{"formula": "CdZn2S3", "sg": "Cc, monoclinic", "xc": "HSE", "theoretical least direct gap [eV]": 2.82}